Compound & System & Theory & Remark & Result \\
\hline
the reaction Ti(CH3)2* + H* → Ti(CH3)* + CH4* on Al-terminated Al3Ti(110) & - & rev-vdW-DF2 & the saddle is only one stage's, and another may be higher; DFT didn't follow the whole path & length of the breaking Ti-C bond in the transition state 2.22 Å; C-H bond length in the transition state (forming bond) 1.53 Å; ν‡ (magnitude of the imaginary frequency, fixed slab) 984 cm⁻¹; net charge on the adsorbate at the saddle point (Bader partitioning) -0.37 e; change in forward activation energy on including zero-point energy -0.01 eV \\
the reaction Ti(NH2)(Cp)* → Ti(NH2)* + (Cp)* on N/Ti-terminated TiN(100) & - & rev-vdW-DF2 & - & length of the breaking Ti-C bond in the transition state 3.25 Å; ν‡ (magnitude of the imaginary frequency, fixed slab) 69 cm⁻¹; net charge on the adsorbate at the saddle point (Bader partitioning) -0.23 e; change in forward activation energy on including zero-point energy -0.08 eV \\
reaction Ti(CH3CH(CH2)CH3)(N(CH3)2)2Cl* → Ti(N(CH3)2)2Cl* + CH3CH(CH2)CH3* on Al-terminated γ-TiAl(110) & - & rev-vdW-DF2 & the program warned about an electronic state & length of the breaking Ti-C bond in the transition state 4.01 Å; ν‡ (magnitude of the imaginary frequency, fixed slab) 22 cm⁻¹; net charge on the adsorbate at the saddle point (Bader partitioning) -1.96 e; change in forward activation energy on including zero-point energy -0.06 eV \\
reaction Ti(CH3)2Cp2* → Ti(CH3)Cp2* + CH3* on Si-terminated C54-TiSi2(111) precovered with 8.8 Si per nm² & 1.82 nm² surface supercell & rev-vdW-DF2 & the search may have missed a lower arrangement of the layer & length of the breaking Ti-C bond in the transition state 2.27 Å; ν‡ (magnitude of the imaginary frequency, fixed slab) 56 cm⁻¹; net charge on the adsorbate at the saddle point (Bader partitioning) 0.13 e; change in forward activation energy on including zero-point energy 0.00 eV \\
elementary step Ti(C$_{6}$H$_{6}$)$_{2}$(ad) → Ti(C$_{6}$H$_{6}$)(ad) + C$_{6}$H$_{6}$(ad) on TiSi(210) terminated by Si atoms (axis order b < c < a) & - & rev-vdW-DF2 & DFT didn't follow the whole path & length of the breaking Ti-C bond in the transition state 2.35 Å; ν‡ (magnitude of the imaginary frequency, fixed slab) 127 cm⁻¹; net charge on the adsorbate at the saddle point (Bader partitioning) 0.22 e; change in forward activation energy on including zero-point energy -0.03 eV \\